DFT results

1. Si0.5Ge0.5(100)(2×1) with one Cl per dimer atom, etch step (*Si)GeCl3 → *SiCl + GeCl2(g) (GeCl2 leaving; once the site has reacted with 2 Cl2), site with one Ge atom initially bonded to three Cl (2.17, 2.17, 2.17 Å) and one Si (2.52 Å), 1.22 nm² surface cell: HSE06-D3(BJ)//r2SCAN+rVV10 with a ωB97M-V cluster correction (remark: r2SCAN+rVV10 missed its lab check on barriers; includes the strain of a crowded layer; one random arrangement of the alloy) activation barrier (from an intermediate) 0.15 eV, reverse barrier (from the adsorbed products) 1.15 eV, overall barrier (largest rise from any state to a later one, desorption included) 0.45 eV